DFT results

formula & case & theory & remark & ¹⁷O C_Q [MHz] \\
\hline
low-density a-InGaZnO$_{4}$ (ρ = 5.24 g/cm³) & O atom (bonded to 1 In, 1 Ga and 1 Zn; 3.38 Å from the defect) at an O vacancy (charge 0; the missing O was bonded to 2 In and 2 Zn; nearest metals In at 1.5 Å, Zn at 2.3 Å, In at 2.3 Å, Zn at 3.3 Å and Ga at 3.4 Å) & HSE06 on r2SCAN geometries & such values missed their lab check; a learned potential made the glass & 6.28 \\